{"formula": "AlSb", "xc": "r2SCAN", "maximum phonon frequency at Γ (simulation cell) [cm^-1]": 343.2}
{"formula": "VW2MoS8", "sg": "Pmm2", "xc": "PBE", "remark": "doubtful: it includes the strain energy of another functional's geometry", "formation energy from the elements [eV per atom]": -0.89}
{"formula": "(0001)-oriented Cu3InO2 surface", "sg": "R-3m", "case": "6.5 Å film", "xc": "PBE", "E_vac − E_CBM [eV]": 3.73}
{"formula": "GeSi5C6", "sg": "P3m1", "case": "N_{C} (site 5 of 6), 1 in 24", "xc": "PET-OMat-S (machine-learned potential)", "ΔE_sub [eV]": -1.02}
{"formula": "Ga2YN3", "sg": "P3m1", "case": "V_{Ga}^0 (site 1 of 2), 24-atom cell, from the pure elements", "xc": "PET-OMat-S (machine-learned potential)", "ΔEf [eV]": 6.33}
{"formula": "MoTaS2Se2", "sg": "P3m1", "case": "V_{S}^0 (next to 3 Ta), 24-atom cell, from the pure elements", "xc": "optB88-vdW", "remark": "doubtful: it includes the strain energy of another functional's geometry", "ΔEf [eV]": 3.27}
{"formula": "ordered Si0.5Ge0.125Sn0.375", "sg": "P2", "xc": "AM05", "density of electronic states g(E) within roughly 0.4 eV on either side of the Fermi level [states/eV per atom]": 0.061}
{"formula": "(11-20)-oriented Ge2Si surface", "sg": "P3m1", "case": "4.0 Å film, hydrogen-capped", "xc": "HSE06@PBE", "VBM depth below vacuum [eV]": 5.36}
{"formula": "(110)-oriented ZnMn surface", "sg": "Pm-3m", "case": "10.4 Å film", "xc": "WC", "magnetization M [μB/atom]": 1.55}
{"formula": "SnSrP", "case": "(100)-oriented film, about 9 Å thick (on the ordered crystal's own axes), with Cd for the outermost Sn", "xc": "PBEsol", "mean nearest-neighbour distance [Å]": 2.593, "z_max − z_min of the atomic positions [Å]": 6.540, "shortest interatomic distance between a substituted site and the remainder of the film [Å]": 2.416}
{"formula": "(11-20)-oriented ordered Ga0.5Al0.5P surface", "sg": "P3m1", "case": "9.6 Å film", "xc": "HSE06@PBE", "E_vac − E_CBM [eV]": 3.70}
{"formula": "(100)-oriented ordered Sn0.5Ge1.5Pb surface", "sg": "I-4m2", "case": "6.7 Å film", "xc": "PBE", "workfunction [eV]": 4.57}
{"formula": "(11-20)-oriented ordered PbS0.5Te0.5 surface", "sg": "P3m1", "case": "6.5 Å film", "xc": "HSE06@PBE", "theoretical bandgap energy [eV]": 0.93}
{"formula": "(11-20)-oriented Si5C surface", "sg": "P3m1", "case": "5.4 Å film", "xc": "PBE", "workfunction [eV]": 4.89}
{"formula": "(010)-oriented ordered BiSbS1.5Te1.5 surface", "sg": "Cm", "case": "6.2 Å film", "xc": "r2SCAN", "remark": "doubtful: the cell's symmetry or starting geometry may have kept it from a lower structure", "E_vac − E_CBM [eV]": 4.57}
{"formula": "ordered GaTe0.5Se0.5", "sg": "P3m1", "xc": "PBE+D3(BJ)", "a [Å]": 3.938, "c lattice constant [Å]": 32.41}
{"formula": "ordered Sc0.5Al0.5N", "sg": "Cm", "case": "Cd_{Al}, under +1.5% of biaxial strain in the (10-10) plane ({211} on the underlying cubic axes), 1 in 9", "xc": "mBJ", "total magnetic moment per cell [μ_B]": 1, "largest on-site spin moment [μ_B]": 0.288}
{"formula": "GeSb2Te4", "sg": "R3m", "case": "2D sheet, 1 layer", "xc": "PET-OMat-S (machine-learned potential)", "remark": "doubtful: it includes the strain energy of another functional's geometry", "formation energy from the elements [eV per atom]": -0.10}
{"formula": "ε-InSe", "sg": "P-6m2", "case": "Si substituting for In (site 2 of 2), 1 in 16", "xc": "PBE+D3(BJ)", "a [Å]": 4.037, "c lattice constant [Å]": 16.46, "mean distance between the dopant and its 4 nearest neighbours [Å]": 2.438, "ΔV/V (per-atom volumes) [%]": -0.978}
{"formula": "(110)-oriented fcc Co surface", "case": "11.0 Å film", "xc": "PBEsol", "theoretical bandgap energy [eV]": 0.00, "lab value": "bulk Co (A1, Fm-3m): band gap = 0 eV (metallic, no gap)"}
{"formula": "(100)-oriented NiPtSi surface", "sg": "I-4m2", "case": "7.8 Å film", "xc": "PBEsol", "density of electronic states g(E) within roughly 0.2 eV on either side of the Fermi level [states/eV per atom]": 0.516}
{"formula": "(110)-oriented 3C-AlN surface", "case": "4.6 Å film", "xc": "PBE+D3(BJ)", "E_vac − E_CBM [eV]": 3.33, "lab value": "AlN (P63mc): electron affinity = 1.9 eV"}
{"formula": "(100)-oriented MoZrTe8 surface", "sg": "P422", "case": "12.9 Å film", "xc": "PET-OMAD-S (machine-learned potential)", "specific surface energy [J/m²]": 0.17}
{"formula": "InScZnO4", "sg": "R3m", "case": "neutral O vacancy (next to 1 Sc and 3 Zn), 28-atom cell", "xc": "HSEsol", "theoretical largest eigenvalue gap in the neighborhood of the Fermi level [eV]": 1.994, "theoretical energy separation between the highest filled and lowest empty states [eV]": 1.994}